Calculated properties

| Formula | Space group | Theory | Result |
|---|---|---|---|
| RbLiFe2O4 | P21/c | r2SCAN+U | density 3.67 g/cm³; energy above competing phases 47 meV/atom |
| Sr3ZrSe5 | C2/c | r2SCAN | density 4.50 g/cm³; energy above competing phases 59 meV/atom; cohesive energy 4.69 eV/atom |
| beta-gold monoselenide | - | optB86b-vdW | density 9.91 g/cm³; energy above competing phases 20 meV/atom; states at Fermi level 0.17 per eV per atom |
| YMn2Al2B | P4/mmm | r2SCAN | density 4.85 g/cm³; energy above competing phases 104 meV/atom; cohesive energy 4.35 eV/atom; states at Fermi level 0.47 per eV per atom |